Simulation summary

r²SCAN+rVV10 predicts that a rearranged amorphous SiO2 surface with free OH at an adsorbed HCl coverage of 4.1 nm⁻² (1.45 nm² cell) (remark: a rebuilt layer, which a real surface needn't reach; one patch of a glass that a learned potential made) has a change in vacuum level on surface modification, aligned to the potential in the slab interior of 0.59 eV. r²SCAN+rVV10 gives diamond(100)(2×1) + 11.9 Cl/nm², adsorbed on the bare symmetric-dimer surface (1.01 nm² cell) (remark: r2SCAN+rVV10's magnetism here may be an artefact; this method missed its lab check on level shifts) a change in vacuum level on surface modification, aligned to the potential in the slab interior of 0.01 eV. RPBE//r²SCAN+rVV10 predicts that initially bare GaN(10-10), after replacing 2 N by 3 O at 3.0 places per nm² (0.99 nm² cell) has a change in vacuum level on surface modification, aligned to the potential in the slab interior of 1.42 eV. RPBE//r²SCAN+rVV10 predicts that a rearranged form of bare monoclinic ZrO2(001), after replacing 11.2 O per nm² by S (1.07 nm² cell) (remark: a rebuilt layer, which a real surface needn't reach) has a change in vacuum level on surface modification, aligned to the potential in the slab interior of 0.51 eV. RPBE//r²SCAN+rVV10 gives a rearranged form of fluorinated α-Al2O3(1-102), with terminal F and bridging F, after adsorbing 1.6 HF per nm² (1.22 nm² cell) (remark: a rebuilt layer, which a real surface needn't reach) a change in vacuum level on surface modification, aligned to the potential in the slab interior of 0.67 eV. r²SCAN+rVV10 predicts that β-Si3N4(10-10) with 4.5 NH2 and 4.5 NH per nm², after replacing 0.8 NH2 per nm² by F (1.32 nm² cell) has a change in vacuum level on surface modification, aligned to the potential in the slab interior of 0.21 eV. RPBE//r²SCAN+rVV10 predicts that Ge(110)-H surface (one H on each top Ge atom) at an adsorbed HCl coverage of 0.7 per nm² (1.36 nm² cell) (remark: a rebuilt layer, which a real surface needn't reach; r2SCAN+rVV10 missed its lab check on level shifts) has a change in vacuum level on surface modification, aligned to the potential in the slab interior of 0.25 eV. HSE06//r²SCAN+rVV10 gives initially clean Si(100)-p(2×2) with buckled dimers after adsorption of 6.8 S atoms per nm² (1.18 nm² cell) (remark: a rebuilt layer, which a real surface needn't reach; r2SCAN+rVV10 missed its lab check on level shifts) a change in vacuum level on surface modification, aligned to the potential in the slab interior of 0.66 eV. r²SCAN+rVV10 predicts that the (110) face of hydroxylated rutile SnO2 (terminal OH: 4.7 nm⁻², bridging OH: 4.7 nm⁻²) with 4.7 OH nm⁻² replaced by Br (1.29 nm² cell) (remark: sensitive to the slab's thickness) has a change in vacuum level on surface modification, aligned to the potential in the slab interior of 0.64 eV. RPBE//r²SCAN+rVV10 predicts that AlN (10-10) slab with every top Al bonded to one OH and every top N to one H, after swapping 1.1 OH/nm² for Br (0.93 nm² cell) (remark: the starting surface has a lower form) has a change in vacuum level on surface modification, aligned to the potential in the slab interior of 0.35 eV. RPBE//r²SCAN+rVV10 predicts that tetragonal SrTiO3(001) (TiO2 termination), clean at the outset, after O→Cl exchange of 5.0 O per nm² with 2 Cl per O removed (1.21 nm² cell) (remark: a rebuilt layer, which a real surface needn't reach) has a change in vacuum level on surface modification, aligned to the potential in the slab interior of 0.96 eV. HSE06//r²SCAN+rVV10 gives initially bare hexagonal La2O3(0001) after adsorption of 3.3 HBr per nm² (1.20 nm² cell) (remark: a rebuilt layer, which a real surface needn't reach) a change in vacuum level on surface modification, aligned to the potential in the slab interior of 0.83 eV.